Computed values

Pt4I3Br5 (space group P1) was studied in HSE06 (remark: doubtful: it includes the strain energy of another functional's geometry), where its alloy formation enthalpy from the P21/c parent compounds PtI2 and PtBr2 equals 7.980 meV per atom.